single Sr atom on a freestanding h-BN sheet, one layer thick, with one N atom removed (where it lands from above) was studied in r²SCAN+rVV10, where its atoms-in-molecules (AIM) charge on Sr equals 0.88 e, its Hirshfeld magnetic moment of Sr equals 0.80 μB, its total magnetic moment equals 1 μB, its nearest-neighbour Sr–B distance equals 2.74 angstrom and its nearest-neighbour Sr–N distance equals 2.79 angstrom.
A surface Sr atom (bonded to 12 O; 1.8 Å below the surface's top heavy atom; one of 8 alike) of bare tetragonal SrTiO3(001), TiO2-ended was studied in r²SCAN on r²SCAN+rVV10 geometries (remark: the real surface's full reconstruction is left out), where its ground-state q_Bader(Sr) equals 1.62 e and its Sr Bader charge (core-hole state, incl. hole charge) equals 2.23 e.
Within r²SCAN+rVV10, a single Sr atom on freestanding graphene with a four-atom vacancy (one C atom and its three neighbours missing) (where it lands) is found to have an atoms-in-molecules (AIM) charge on Sr of 1.59 e, a Hirshfeld magnetic moment of Sr of 0.00 μB, a total magnetic moment of 0 μB and a nearest-neighbour Sr–C distance of 2.73 angstrom.
Within r²SCAN+rVV10, single Sr atom on freestanding 1H-MoS2 monolayer with two adjacent S vacancies in the top S layer (where it lands from below) is found to have an atoms-in-molecules (AIM) charge on Sr of 1.56 e, a Hirshfeld magnetic moment of Sr of 0.00 μB, a total magnetic moment of 0 μB and a nearest-neighbour Sr–S distance of 2.72 angstrom.
Within r²SCAN, an extra Sr atom in organosilicate glass (SiCOH) with one methyl group to each Si (charge +1, mean over cells' lowest sites) (remark: the glass is a bond-switching model) is found to have an atoms-in-molecules (AIM) charge on Sr of 1.35 e and a total magnetic moment of 1 μB.